La2SnSe5 in Pbam, No. 55 / r2SCAN+rVV10 / E_form -1.67 eV atom⁻¹
Co3Be5 in Cmmm / r2SCAN / E_form -0.22 eV atom⁻¹
Ba4CoO6 in R-3c, No. 167 / r2SCAN+rVV10 / E_form -2.43 eV atom⁻¹
RbTbSe2 in R-3m / r2SCAN+rVV10 / E_form -2.04 eV atom⁻¹
SrSiF6 in Fm-3m / r2SCAN+rVV10 / E_form -3.79 eV atom⁻¹
Bi2Mn13Al4Si2O28 in C2/m, No. 12 / r2SCAN+U / E_form -2.33 eV atom⁻¹
Ag16HgCd7Si8S32 in Cm / HSEsol / E_form -0.56 eV atom⁻¹
CuInSiTe4 in I-4, No. 82 / HSE06+D3 / E_form -0.21 eV atom⁻¹
Sr6Si2O in P21/c, No. 14 / r2SCAN / E_form -0.91 eV atom⁻¹
GdAuZn2 in Cmcm, No. 63 / PBEsol / E_form -0.55 eV atom⁻¹
Ag2TiO3 in C2/m, No. 12 / HSE06 / E_form -1.61 eV atom⁻¹
Ga2BiP in I-42d, No. 122 / r2SCAN / E_form -0.21 eV atom⁻¹
MnFe2Ga3 in P4/mmm, No. 123 / r2SCAN / E_form -0.13 eV atom⁻¹
SrBe2N2 in I4/mcm / r2SCAN / E_form -1.22 eV atom⁻¹
L12 TiCo3 in Pm-3m, No. 221 / PBEsol / E_form -0.29 eV atom⁻¹
BaAg5In in I-4m2, No. 119 / r2SCAN / E_form -0.19 eV atom⁻¹
Dy5Hf3N8 in R-3m, No. 166 / r2SCAN / E_form -2.01 eV atom⁻¹
GaSn16(BF4)7F28 in Cm, No. 8 / r2SCAN+rVV10 / E_form -2.71 eV atom⁻¹
AgSn2As3 in Imm2, No. 44, nonmagnetic calculation / r2SCAN+rVV10 / E_form -0.02 eV atom⁻¹
Cs3Mo2Cl9 in P63/mmc, No. 194 / r2SCAN+U+rVV10 / E_form -1.82 eV atom⁻¹
NiSe in P42/m / r2SCAN+rVV10 / E_form -0.23 eV atom⁻¹; vs lab value: NiSe (phase not stated): formation enthalpy -74.9 kJ/mol (298 K)
Cd3Zn2TeSe4 in Imm2, No. 44 / r2SCAN+rVV10 / E_form -0.70 eV atom⁻¹
ordered Hg0.25Cd0.75O in Pmn21, No. 31 / r2SCAN / E_form -0.94 eV atom⁻¹
BaTa4O6 in P4/mmm, No. 123 / HSE06 / E_form -2.52 eV atom⁻¹